Calculated properties

compound  space group  method  energy of formation [eV/atom]
ordered MgSnS$_{1.5}$Se$_{0.5}$  Cm  PBEsol  -0.9